According to RPA+ on r2SCAN's orbitals, Pt$_{\mathrm{i}}$ diffusion in OZn (charge state +1, unpaired electrons: 1) (remark: this method missed its lab check) has a migration barrier in the (0 0 1) plane of 0.55 eV.

According to RPA+ on HSE06's orbitals, Li migration by the interstitial mechanism in YF3 (orthorhombic, charge +1) (remark: this method missed its lab check) has a migration barrier along [0 1 0] of 1.13 eV.

At the RPA+ on r2SCAN's orbitals level, C$_{\mathrm{i}}$ diffusion in β-Ga$_{2}$O$_{3}$ (charge state +4) (remark: this method missed its lab check) shows a migration barrier along [0 1 0] of 1.44 eV.

According to HSE, Co$_{\mathrm{i}}$ diffusion in ordered crystalline GaInO$_{4}$Zn [P2/m] (charge state +2, unpaired electrons: 3) has a migration barrier along [0 1 0] of 0.33 eV.

At the r²SCAN level, vacancy-assisted diffusion of substitutional cobalt on zirconium sites in rock-salt NZr [Fm$\bar{3}$m] (remark: The lowest form has the vacancy as far from the guest as the definition allows, so they may repel, and be kept together only by the definition) shows a migration barrier for 3D percolation of 3.10 eV.

At the r²SCAN level, Al$_{\mathrm{i}}$ diffusion in rutile GeO$_{2}$ (charge state +3) (remark: this method missed its lab check) shows a migration barrier along [0 0 1] of 0.55 eV.

According to r2SCAN on a learned potential's paths, Al migration by the vacancy mechanism in YAl [Cmcm] (path: the easiest) has an activation barrier for hopping of 0.51 eV.

At the HSE level, Ge$_{\mathrm{i}}$ diffusion in bulk 2H-MoS$_{2}$ [P6$_{3}$/mmc] (charge state 0) (remark: r2SCAN's barrier changed by -0.16 eV from the smaller supercell to the larger, so it may not be converged in the cell's size) shows a migration barrier in the (0 0 1) plane of 0.71 eV.

According to r²SCAN, Mo$_{\mathrm{i}}$ diffusion in zinc-blende BN (charge state +2) (remark: this method missed its lab check) has a migration energy E$_{m}$ for 3D transport of 1.78 eV.

According to r²SCAN, Al migration by the interstitial mechanism in TiO2 (anatase, charge +3) (remark: this method missed its lab check) has a migration energy E$_{m}$ for 3D transport of 1.09 eV.

At the HSE level, Cr$_{\mathrm{i}}$ diffusion in α-quartz O$_{2}$Si [P3$_{2}$21] (charge state 0, unpaired electrons: 4) shows a migration barrier along [0 0 1] of 1.00 eV.

At the RPA+ on HSE06's orbitals level, F$_{\mathrm{i}}$ diffusion in GaSb (charge state -1) (remark: not checked against measurements) shows a migration energy E$_{m}$ for 3D transport of 0.73 eV.

At the RPA+ on HSE06's orbitals level, C$_{\mathrm{i}}$ diffusion in zircon-type HfO$_{4}$Si (charge state +4) (remark: this method missed its lab check) shows a migration barrier along [0 0 1] of 2.20 eV.

At the HSE level, As migration by the interstitial mechanism in C (diamond-cubic, charge -1) (remark: The program warned of excitonic_instability at the lowest form or on the highest hop, so an electronic state may not be the lowest; At the highest saddle the closed shell isn't the lowest electronic state; If the spin changes on the way, to 2 unpaired electrons, the barrier in r2SCAN could be as low as 7.31 eV; If the spin changes on the way, to 2 unpaired electrons, the barrier in HSE06 could be as low as 7.57 eV; r2SCAN's value in the smaller cell, where this and the later corrections are taken, differs from the larger cell's by 0.47 eV) shows a migration energy E$_{m}$ for 3D transport of 8.18 eV.

According to r2SCAN on a learned potential's paths, migration of the oxygen vacancy in Al$_{2}$CuO$_{4}$ spinel (ion charge: -2, path: the easiest) has an activation barrier for hopping of 0.64 eV.

At the RPA+ on r2SCAN's orbitals level, Mo$_{\mathrm{i}}$ diffusion in SeZn (charge state +3, unpaired electrons: 3) (remark: this method missed its lab check) shows a migration energy E$_{m}$ for 3D transport of 1.60 eV.